Simulation summary

GaVO4 (space group I-4), (100) surface, sites: 1 by RPA, on RPBE's structures (remark: relaxed again to a volume 10% larger than its try's) -> RPA adsorption energy of H2O -1.06 eV, RPA adsorption energy of NH3 -1.59 eV, H2O adsorption energy minus NH3 adsorption energy in the random phase approximation 0.53 eV